{"compound": "ordered Hf0.5Ti0.5O2", "space_group": "C2", "system": "(1 0 0) surface, slab thickness = 7.3 Å", "method": "HSEsol", "ionization potential (IP) [eV]": 8.84}